Computed values

Calculations on the HfCl + Cl channel of gas-phase HfCl$_2$ dissociation with ωB97M-V//ωB97X-D3(BJ) (remark: not checked against measurements) yield a bond dissociation energy at 0 K of 5.26 eV.
With HSE06 band edges on the r2SCAN+rVV10 line-up, we obtain for a shorted capacitor of wurtzite AlN (0001) between N-ended TiN(111) electrodes (8 cation planes thick, rock-salt TiN strained to fit the film, abrupt single-domain model) (remark: this method missed its lab check; an electrode reconstructed; sensitive to the k-mesh) a Φ$_n$ (P pointing away from the interface) of 2.83 eV, an electron barrier height for polarization directed toward the interface of 3.23 eV, a p-type Schottky barrier with polarisation pointing away from the interface of 2.85 eV and a hole barrier height for polarization directed toward the interface of 2.45 eV.
Calculations on hexagonal GaN (P6$_3$mc) (wurtzite-type, uniaxial deformation normal to (11$\bar{2}$0) without Poisson relaxation) with r2SCAN yield a small-strain longitudinal modulus of 358 GPa.
With r2SCAN with HSE06 band edges, we obtain for O on F's site in CaF2 (Fm-3m) (in the growth that favours it most, with chemical potentials relative to the elements of -1.1 eV for O and -3.7 eV for F) (remark: an unsure finite-size correction; not checked against measurements) a defect formation energy ΔH$_D$,q (q = +3, E$_F$ = E$_V$) of -0.63 eV.